Simulation summary

## β-Si3N4(0001) with 6.0 OH/nm² and 6.0 NH/nm², acetic acid adsorbed, at a gas pressure of 10 Pa, in a 1.50 nm² simulation cell
transition-state theory on rev-vdW-DF2//r²SCAN+rVV10 results
remark: not checked against measurements; the slab has a lower form
log10 of the equilibrium fractional coverage by the intact molecule, ignoring reactions (250 °C): -6.2

## gaseous PHF2, name: difluorophosphine
binary-encounter-Bethe (BEB) theory on Hartree-Fock orbitals with an ωB97M-V threshold results
remark: not checked against measurements
peak total electron-impact ionization cross section: 4.96 Å²
electron energy at the peak of the ionization cross section: 97 eV

## In3AlAs4 (space group No. 215), C(i), chemically ordered alloy
HSE06 hybrid DFT results
remark: a lower state may be missing; this method missed its lab check
lowest stable charge: 0.00 e

## initially bare Pt(111), after adsorbing 3.7 Cl per nm², removal of one surface atom as Pt(g), 0.80 nm² cell
rev-vdW-DF2//r²SCAN+rVV10 results
remark: not checked against measurements; an upper bound
removal energy (at the easiest site found, with any ligands taken from the surface): 6.38 eV

## clean Si(001)-2×1, with its top three layers of Ge, reaction SiH2Cl2(g) → SiHCl2* + H* (dissociative adsorption) at the two atoms of one dimer (bare Ge and bare Ge), 2.36 nm² cell
r²SCAN+rVV10 results
zero-point correction to the activation barrier (from the adsorbed state): -0.06 eV
zero-point correction to the transition-state energy (relative to the separated reactants): -0.04 eV
zero-point correction to the adsorption energy before reaction: 0.01 eV
zero-point correction to the reaction energy (from the separated reactants to the product): 0.00 eV

## amorphous In-Ga-O with In:Ga = 2:1, O atom (of a hydroxyl; neighbours Ga at 1.91 Å (which has 5 O), In at 2.32 Å (6 O); H at 0.973 Å; 0.97 Å from the defect) at interstitial H (charge +1; as a hydroxyl; nearest metals Ga at 2.4 Å, In at 2.7 Å, Ga at 2.8 Å, Ga at 3.0 Å and In at 3.2 Å)
r2SCAN meta-GGA results
remark: such values missed their lab check; a learned potential made the glass
quadrupole coupling C_Q of ¹⁷O: 7.31 MHz
field-gradient asymmetry η: 0.67

## reaction of Si(NH2)3(N(SiH3)2) with H2O in water to form Si(OH)(NH2)3 and SiH3(NHSiH3), undissociated solutes at 1 mol L⁻¹ in pure water, no explicit solvent molecules
ωB97M-V/C-PCM//B3LYP-D4 results
remark: checked against only a few measurements
Gibbs energy of reaction at 25 °C: -43.4 kJ/mol

## amorphous mixed oxide of indium, gallium and zinc in the atomic proportions 3:1:2, O atom (bonded to 2 In and 1 Zn at 1.93 to 2.26 Å), quenched structure 5, no defects
r2SCAN meta-GGA results
remark: such values missed their lab check; a learned potential made the glass; the sign means little, as η is near 1
quadrupole coupling C_Q of ¹⁷O: -3.09 MHz
field-gradient asymmetry η: 0.94

## complex of InCl2I with AlClI2 formed when InCl3 and AlI3 exchange ligands in the gas phase, singlet state
PW6B95-D3(BJ)//ωB97X-D3(BJ) results
remark: not checked against measurements
enthalpy at 298 K relative to the separated reactants: -174.2 kJ/mol

## Ru(CH3C(O)CHC(CH2)O)(acac)2 adsorbed on Ru(10-11), acac: acetylacetonate
r²SCAN+rVV10//rev-vdW-DF2 results
remark: the same calculation in rev-vdW-DF2 missed its lab check; close to its periodic image, so may depend on the cell's size
formation energy (against Ru(s), CH4(g), H2O(g) and H2(g)): 12.51 eV

## polar orthorhombic (Pca21) HfO2 with Sb on 18.8% of the cation sites and compensating vacancies on 4.69% of the O sites, stress-free, one quasi-random Hf26Sb6O61 cell
r²SCAN+rVV10 results
density: 9.596 g/cm³
effective polar phonon frequency: 286 cm-1

## aqueous-phase In–O bond scission by HF2⁻ in the indium silicate model cluster [In(OH)3-OSi(OH)3]⁻, 1 M etchant, 3 more waters treated explicitly, bond from the metal to the incoming group forms first
PBE0-D3(BJ)/SMD//B3LYP-D4 results
remark: this method missed its lab check; continuum solvation is poor at so high a charge; includes the metal's uptake of water; the metal may hold too few waters; forms with a further bridge, which can be much lower, were left out
Gibbs energy of the reactant complex relative to the separated reactants (25 °C): -5.9 kJ/mol
Gibbs energy of the first transition state relative to the separated reactants (In-F forms, 25 °C): 9.2 kJ/mol
Gibbs energy of the first intermediate relative to the separated reactants (with the bond whole and a new group other than water on the metal, 25 °C): -13.1 kJ/mol
Gibbs energy of the second transition state relative to the separated reactants (In-F forms, 25 °C): -4.1 kJ/mol
Gibbs energy of the second intermediate relative to the separated reactants (with the bond whole and a new group other than water on the metal, 25 °C): -14.1 kJ/mol
Gibbs energy of the third transition state relative to the separated reactants (2 H transfers, 25 °C): 0.7 kJ/mol

## Pd solute atom in the Σ9 (221)/[1-10] symmetric tilt GB of face-centred cubic Cu, substitutional at a Cu site 2.2 Å from the GB plane, one solute per 0.77 nm²
r2SCAN meta-GGA results
remark: this method missed its lab check
segregation energy from a substitutional site in bulk Cu (negative if bound): -0.02 eV

## dissociative electron capture by gaseous C6F6 to give C6F5⁻ and atomic fluorine, parent molecule: hexafluorobenzene
r²SCAN-D4//ωB97X-D3(BJ) results
remark: not checked against measurements
thermochemical threshold energy at 0 K: 2.11 eV

## gaseous Mo(CO)2, name: dicarbonylmolybdenum
binary-encounter-Bethe (BEB) theory on Hartree-Fock orbitals with an ωB97M-V threshold results
remark: not checked against measurements; Hartree-Fock's electronic state may differ from DFT's; a ground state's spin is unsure
total electron-impact ionization cross section at 50 eV: 10.8 Å²
total electron-impact ionization cross section at 70 eV: 11.5 Å²
total electron-impact ionization cross section at 100 eV: 11.4 Å²
total electron-impact ionization cross section at 200 eV: 9.35 Å²
total electron-impact ionization cross section at 500 eV: 5.67 Å²
total electron-impact ionization cross section at 1000 eV: 3.48 Å²

## CH3CH(CH3)NCH adsorbed on Al/Co-terminated CoAl(110)
optB88-vdW//rev-vdW-DF2 results
remark: the same calculation in rev-vdW-DF2 missed its lab check
formation energy (against CH4(g), NH3(g) and H2(g)): 2.23 eV

## amorphous In-Ga-Zn oxide (In:Ga:Zn = 2:1:2), O atom (bonded to 1 In, 1 Ga and 1 Zn; 3.58 Å from the defect) at interstitial H (charge -1; as H on metal; nearest metals Ga at 1.6 Å, Ga at 2.1 Å, Zn at 2.9 Å, Ga at 3.2 Å and Ga at 3.2 Å)
r2SCAN meta-GGA results
remark: not checked against measurements; a learned potential made the glass; usually not the lowest form at this charge; without the cell's charged background, about 0.2 eV higher per unit of positive charge; with the core hole its sign may differ
initial-state O 1s binding-energy shift (relative to its element's mean in the defect-free film): -0.40 eV
initial-state O 1s binding-energy shift (relative to the same atom without the defect): 0.04 eV

## gas-phase reaction RuF4 → RuF3 + F
PBE0-D3(BJ) results
remark: not checked against measurements
reaction enthalpy at 298 K: 341.7 kJ/mol
reaction entropy at 298 K and 1 bar: 141 J/(mol K)

## polar orthorhombic HfO2 (space group 29) with cation-site Nd at 6.25% and compensating O vacancies on 1.56% of the O sublattice, (111) film, -2% biaxial strain, one Hf30Nd2O63 SQS
r²SCAN+rVV10 results
mean Born effective charge of Nd: 4.17 e
mean Born effective charge of Hf: 5.17 e
mean Born effective charge of O: -2.60 e

## amorphous In-Ga-Zn oxide (In:Ga:Zn = 10:1:1), 11 O atoms (those within 4 Å of the defect) at an O vacancy holding one H (charge +1; as H on metal; the missing O was bonded to 3 In; nearest metals In at 2.0 Å, In at 2.3 Å, In at 2.4 Å, In at 3.1 Å and In at 3.6 Å)
r2SCAN meta-GGA results
remark: not checked against measurements; a learned potential made the glass; without the cell's charged background, about 0.2 eV higher per unit of positive charge
mean initial-state O 1s binding-energy shift (relative to the same atoms without the defect): 0.04 eV

## originally bare (10-10) face of wurtzite-type ZnO after uptake of 6.0 HF molecules per square nanometer, in-plane supercell area: 1.34 nm2
HSE06//r²SCAN+rVV10 results
remark: a rebuilt layer, which a real surface needn't reach
highest occupied level of the slab (relative to vacuum): -7.69 eV
lowest unoccupied level of the slab (relative to vacuum): -5.06 eV

## bare C54-TiSi2(001), reaction HfCp(NMe2)3 → Hf(NMe2)3* + C5H5* (HfCp(NMe2)3 = (cyclopentadienyl)tris(dimethylamido)hafnium), 1.57 nm² cell
r²SCAN+rVV10 results
remark: this method missed its lab check on barriers; a higher saddle may lie on the way; the adsorbed molecule has a nearly broken bond; the slab has a lower form
activation barrier (from the adsorbed state): 0.51 eV

## bond-breaking attack by aqueous HF, with H3O⁺ present, on the Y–O bond of the Y-silicate model cluster Y(OH)2(H2O)–OSi(OH)3, with 3 extra waters treated explicitly, 1 mol L⁻¹ preassembled etchant, metal first coordinates the incoming group
ωB97M-V/SMD//B3LYP-D4 results
remark: this method missed its lab check; includes the metal's uptake of water; the metal may hold too few waters; forms with a further bridge, which can be much lower, were left out
electronic energy of the product complex relative to the separated reactants: -222.4 kJ/mol

## silanol-terminated SiO2 (α-cristobalite, (101) face) with 4.9 single ≡Si–OH sites per nm², surface O atom (bonded to H and Si, and to Hf of the adsorbate; 0.2 Å below the adsorbate-free surface's top heavy atom) beside the adsorbed product of the step B-O-H* + Hf(NMe2)4 → B-O-Hf(NMe2)3* + HNMe2 (earlier: BCl3 binds at O-H and loses Cl as HCl, then H2O replaces the grafted group's Cl with OH, releasing HCl (twice)), adsorption density 0.61 nm⁻²
r²SCAN on r²SCAN+rVV10 geometries results
remark: the product may have lower forms
Bader charge of O (ground state): -1.49 e
Bader charge of O (with the core hole, counting its charge): -1.09 e